First-principles data

DFT-HSE06 predicts that a Tc-on-Ti substitution in rutile TiO2 (charge -2, spin 3/2, about Cs symmetry) (remark: this charge is never the stable one) has a spin population summed over all O atoms of 0.36 electrons, a spin population summed over all Tc atoms of 1.69 electrons and a spin population summed over all Ti atoms of 0.95 electrons.

r²SCAN on HSE06 geometries gives a Tc-on-Ti substitution in antiferrodistortive SrTiO3 (charge -1, spin 1, about C2h symmetry) (remark: some of the distortion may be the host's own) a spin population summed over all O atoms of 0.51 electrons, a spin population summed over all Sr atoms of 0.00 electrons, a spin population summed over all Tc atoms of 1.70 electrons and a spin population summed over all Ti atoms of -0.20 electrons.

DFT-HSE06 gives Sb on Y's site in cubic Y2O3 (Ia-3) (charge -3, spin 1/2, on the Y site with 6 O at a mean 2.28 Å, about C2 symmetry) (remark: this charge is never the stable one) a spin population summed over all O atoms of 0.37 electrons, a spin population summed over all Sb atoms of 0.51 electrons and a spin population summed over all Y atoms of 0.12 electrons.

r²SCAN on HSE06 geometries predicts that a Si-on-Zr substitution next to an O vacancy in monoclinic ZrO2 (charge -1, spin 1/2, on the O site with 3 Zr at a mean 2.09 Å, about C1 symmetry) has a spin population summed over all O atoms of 0.25 electrons, a spin population summed over all Si atoms of 0.48 electrons and a spin population summed over all Zr atoms of 0.27 electrons.